{"compound": "Mg2Pd5Zn3", "space_group": "P4/mmm, #123", "method": "DFT-r2SCAN", "crystal density [g/cm^3]": 8.83, "energy relative to competing phases [meV atom⁻¹]": 14, "cohesive energy (E_coh) [eV/atom]": 3.48, "N(E_F) [per eV per atom]": 0.27}
{"compound": "UZr2C3", "space_group": "Immm, #71", "method": "DFT-r2SCAN", "crystal density [g/cm^3]": 9.13, "energy relative to competing phases [meV atom⁻¹]": 10, "cohesive energy (E_coh) [eV/atom]": 7.38, "N(E_F) [per eV per atom]": 0.54}